Calculated properties

crystal  space group  case  method  remark  electron band mass [m_e]
ordered SnGe$_{0.5}$Si$_{1.5}$N$_4$  C2, #5  (001)-plane biaxial strain: +1.6%  PBE  -  0.26
ordered ZnSn$_{0.5}$Ge$_{0.5}$O$_3$  R3, #146  +2% axial strain in the [0001] direction  PBE  -  0.21
GaAlZnSe$_4$  I$\bar{4}$, #82  -  r2SCAN  -  0.20
ordered GaSe$_{0.75}$S$_{0.25}$  P3m1, #156  -1% axial strain in the [1$\bar{1}$00] direction  PBEsol+D3(BJ)  -  0.13
GaTlF$_4$  I$\bar{4}$m2, #119  -  PBEsol  -  0.55
HfCaSc$_2$O$_6$  R3, #146  -  PBE  -  2.33
3R-tungsten disulfide  -  (0001)-plane biaxial strain: -2.4%  vdW-DF-C09  -  0.45
SiS2-type beryllium chloride  -  (001)-plane biaxial strain: +2.4%  LDA  -  0.62
AlB2N3  P63/mmc  at 3 GPa  PBE+D3(BJ)  -  0.55
rock-salt strontium telluride  -  (001)-plane biaxial strain: -0.8%  LDA  doubtful  0.32
Y$_2$La$_4$O$_9$  C2/m, #12  (001)-plane biaxial strain: -2.25%  PBEsol  -  1.18
WO2Cl2  Pmc21  -2% uniaxial strain along [100]  PBEsol  doubtful  0.66